Calculated properties

Compound & Symmetry & System & Theory & Result & measured \\
\hline
copper gallium germanide (Cu₁₂Ga₃Ge) & Fmm2 & +0.5% equibiaxial strain in (100) & PBEsol & DOS near E_F (about ±0.4 eV) 0.301 states/eV per atom; energy relative to the unstrained structure 0.465 meV per atom; mean biaxial stress (tension positive) 1.352 GPa & - \\
intermetallic Fe₇Pd & I4/mmm & - & PBEsol & second-order elastic constant C13 146.4 GPa; second-order elastic constant C33 253.4 GPa; second-order elastic constant C44 113.0 GPa; maximum local spin moment 2.672 μ_B; isotropic Poisson ratio (VRH) 0.302; aggregate compressional wave velocity V_P 5.684 km/s & - \\
barium iron rhodium oxide (BaFeRhO₆) & P312 & - & LDA & DOS near E_F (about ±0.2 eV) 0.327 states/eV per atom; spin polarisation near the Fermi level 29.71 %; maximum local spin moment 1.598 μ_B & - \\
cesium potassium silver antimonide (Cs₃K₂AgSb₂) & R-3m & -3.6% equibiaxial strain in (10-10) & MACE-MPA-0 (machine-learned potential) & energy relative to the unstrained structure 13.21 meV per atom; mean biaxial stress (tension positive) -1.435 GPa & - \\
YSc3In2N6 & Amm2 & - & r2SCAN & calculated direct gap E_g,dir 1.303 eV & - \\
Ca4MgTe4S & Immm & - & GLLB-SC & hole effective mass m_h* harmonically averaged over directions 0.633 m_e & - \\
hexagonal zinc telluride & P6₃mc & +2% uniaxial deformation along [11-20], cell otherwise fixed & AM05 & electron band mass 0.08 m_e & unstrained ZnTe (F-43m): electron mass = 0.12 m_e (average weighted mass) \\
strontium hafnium selenide (SrHfSe₃) & I4/mcm & - & PBEsol & volume per atom 26.0 Å^3/atom & - \\
intermetallic CoCu₃Ni₄ & P4/mmm & - & SCAN+rVV10 & DOS near E_F (about ±0.2 eV) 0.778 states/eV per atom; spin polarisation near the Fermi level -53.76 %; maximum local spin moment 2.030 μ_B & - \\
Fe2Ga3 & P-3m1 & - & r2SCAN & volume per atom 14.8 Å^3/atom & - \\
scandium dioxide (ScO₂) & C2/m & -1.2% equibiaxial strain in (001) & HSE06 & calculated direct gap E_g,dir 5.367 eV; energy relative to the unstrained structure 3.164 meV per atom; mean biaxial stress (tension positive) -4.106 GPa & - \\
ordered In₀.₅Ga₀.₅P & P3m1 & +1.5% equibiaxial strain in (0001) & vdW-DF-cx & hole effective mass m_h* harmonically averaged over directions 0.164 m_e & - \\
intermetallic Ta₃MoCo₂Cu₂ & P4mm & - & PBEsol & formation enthalpy 0.05 eV/atom & - \\
zinc metasilicate (ZnSiO₃) & Amm2 & - & PBEsol & calculated direct gap E_g,dir 2.836 eV & - \\
AgF & - & sheet, -1% biaxial strain in its plane & PBEsol & workfunction 7.57 eV & - \\
2H-niobium disulfide & - & relaxed from the trigonal prismatic 2H phase & HISS & calculated band gap E_g 0.00 eV & band gap = 0 eV (2H, a metal, no gap) \\